Within PBE, ordered In0.5Ga0.5P0.5Sb0.5 (P3m1, #156) (biaxially strained by +2% in the ordered crystal's own (0001) plane) is found to have a unit-cell parameter a of 4.359 Å and a c of 7.104 Å. Within PBE, the (0001) surface of hcp Rh (P63/mmc) (11.0 Å film) is found to have a density of states within about 0.2 eV of the Fermi energy of 1.788 states/eV per atom. Within PBEsol, eta2-AlCu(100) surface (C2/m, #12) (thickness t = 15.7 Å) is found to have a density of states within about 0.2 eV of the Fermi energy of 0.242 states/eV per atom. Sr2MgH6 (P-3m1, #164) was studied in PBEsol, where its theoretical largest eigenvalue gap in the neighborhood of the Fermi level equals 2.491 eV and its theoretical energy gap between occupied and unoccupied states equals 2.491 eV. Within PBE+D3(BJ), the (111) surface of AuGa2 (Fm-3m) (7.2 Å film) is found to have a density of states within about 0.2 eV of the Fermi energy of 0.381 states/eV per atom. ordered SnS1.5Se0.5 (Pm, #6) was studied in PBE+D3(BJ), where its average interlayer spacing equals 5.895 Å. Zn(Ni) (site 2 of 2) in Ru3IrNi2Al6 (P4mm, #99) (substituted fraction x = 1/4) was studied in rSCAN (remark: doubtful: it includes the strain energy of another functional's geometry), where its substitution energy equals 1.15 eV. A film, in (001) orientation, of PbF2 (thickness ≈ 8 Å, Sn substituted for the outermost Pb) was studied in PBEsol, where its nearest-neighbor distance averaged over all atoms equals 2.282 Å, its thickness d from the bottommost to the topmost atom equals 5.696 Å and its shortest interatomic distance between a substituted site and the remainder of the film equals 2.126 Å. Within PBE, F(O) (site 4 of 4) in HfWO4 (Pc, #7) (substituted fraction x = 1/16) is found to have a density of states within about 0.4 eV of the Fermi energy of 0.365 states/eV per atom. Within PBEsol, orthorhombic TiNiSi(001) surface (Pnma, #62) (thickness t = 3.5 Å) is found to have a workfunction of 3.90 eV. A free-standing 2D crystal of ordered GaTe0.5S0.5 (R3m, #160) (1 ML) was studied in PBEsol+D3 (remark: doubtful), where its E_vac − E_CBM equals 4.47 eV. CoAl(11-20) surface (P-6m2, #187) (thickness t = 5.4 Å) was studied in PBEsol, where its surface energy per unit area equals 2.21 J m⁻². A film, in (111) orientation, of Co (thickness ≈ 8 Å, Au substituted for the outermost Co) was studied in RPBE, where its workfunction equals 4.74 eV. ordered NaBr0.25Cl0.75 (Pm-3m, #221) was studied in PBEsol, where its mean atomic volume equals 23.2 Å^3/atom. Ge2SiC3(010) surface (Cm, #8) (thickness t = 8.0 Å) was studied in MACE-MPA-0 (machine-learned potential), where its surface energy per unit area equals 0.92 J m⁻². Within LDA, RuCoGa2 (P4/mmm, #123) is found to have a mean atomic volume of 12.2 Å^3/atom.